Simulation summary

DFT-r2SCAN gives orthorhombic SnTi3 a spin polarisation of the current, negative for the minority spin of 0.0 %, a lowest plasma frequency of any direction of 1.31 eV, a highest plasma frequency of any direction of 2.33 eV, a resistivity times mean free path of 29.4 10⁻¹⁶ Ω m², a resistivity times mean free path, along the best axis of 19.1 10⁻¹⁶ Ω m² and a resistivity times mean free path, along the worst axis of 51.2 10⁻¹⁶ Ω m².
DFT-HSE06 gives HgK4Sb2 (R-3m) a net moment of 0.0 μB/atom.
DFT-r2SCAN predicts that PdNaP (P213) has a volume of 20 Å³/atom.
DFT-r2SCAN gives BeZrB (Immm) a density of 5.22 g/cm³, an energy above competing phases of 48 meV/atom, a cohesive energy of 5.83 eV/atom and a states at Fermi level of 0.36 per eV per atom.
DFT-r2SCAN gives ordered LaI0.5Cl0.5O3 (P21212) a volume of 16 Å³/atom.
DFT-r2SCAN predicts that K2NbO4H (P1) has an energy of formation of -2.3 eV/atom.
r²SCAN+rVV10 gives CrSBr (Pmmn) a hole mass in the heaviest direction of 2.39 mₑ, a holes' distance to the next band at their edge of 0.50 eV, an electrons' least distance to the next band, among the states near their edge of 0.00 eV and a holes' least distance to the next band, among the states near their edge of 0.33 eV.
DFT-r2SCAN predicts that Cd4Pt (Im-3m) has an energy of formation of -0.3 eV/atom.
DFT-r2SCAN predicts that ZnBr2 (I-42d) has a density of 4.11 g/cm³, an energy above competing phases of -1042 meV/atom and a cohesive energy of 2.42 eV/atom. When ZnBr2 (I41/acd) is measured, the density is 4.22 g/cm³ and the cohesive energy is 2.36 eV per atom (heats of formation).
DFT-r2SCAN gives TaSc4N5 (R-3m) a density of 6.43 g/cm³, an energy above competing phases of 49 meV/atom, a cohesive energy of 6.81 eV/atom and a states at Fermi level of 0.17 per eV per atom.
r²SCAN, of the electrons alone predicts that β-HfNI has a birefringence of 0.255 and a refractive index of 2.494.
anisotropic Eliashberg theory in PBEsol predicts that AgMoLi2B4 (P-6m2) has a superconducting temperature by anisotropic Eliashberg theory of 1.8 K.
r²SCAN+rVV10 predicts that Rb2PbF4 (I4/mmm) has an energy of formation of -2.7 eV/atom.
DFT-r2SCAN predicts that Ga2La2SrO7 (I4/mmm) has a density of 6.68 g/cm³, an energy above competing phases of 13 meV/atom and a cohesive energy of 5.91 eV/atom.
r²SCAN+rVV10 gives olivine MgLiAsO4 a volume of 11 Å³/atom.
r²SCAN+rVV10 predicts that MoAl4 (Cm) has a net moment of 0.0 μB/atom.